- trigonal RbZr4O2N3 in P-3m1: DFT (r2SCAN) formation energy -2.2 eV per atom
- RhCdSn in Amm2, (001) surface: DFT (r2SCAN) adsorption energy of H by r2SCAN -0.16 eV, adsorption energy of S by r2SCAN -1.01 eV, adsorption energy of H less that of S by r2SCAN 0.85 eV
- monoclinic Y3AlO6 in P2_1/c: DFT (r2SCAN) formation energy -3.6 eV per atom
- orthorhombic AlPoAt in Pnma, Be substituting for Al (BeAl): the study of a defect (r2SCAN+rVV10, along one configuration coordinate) defect's Huang-Rhys factor 10.9
- monoclinic CaBiZnVO6 in P2_1/m: DFT (r2SCAN) formation energy -2.3 eV per atom
- trigonal K2NiC2 in P-3m1: r2SCAN+rVV10 density 2.45 g/cm³, energy above competing phases 101 meV/atom, cohesive energy 4.35 eV/atom
- tetragonal Pd5Ag6Sb in P4/mmm: DFT (r2SCAN) net magnetic moment 0.0 μB per atom
- orthorhombic In2VO4(AsO4) in Amm2: DFT (r2SCAN) density 5.01 g/cm³, energy above competing phases 5 meV/atom, cohesive energy 4.86 eV/atom
- monoclinic Nb2Ni5Pd in P2_1/m: DFT (r2SCAN) volume 13 Å³ per atom
- triclinic Sr4Ag6HgCd(AsO4)6 in P-1: r2SCANh net magnetic moment 0.0 μB per atom
- rhombohedral Sr8As2Te5 in R-3m: r2SCAN+rVV10 formation energy -1.8 eV per atom
- tetragonal MgGa2Te4 in I-4: DFT (r2SCAN) bulk modulus 30 GPa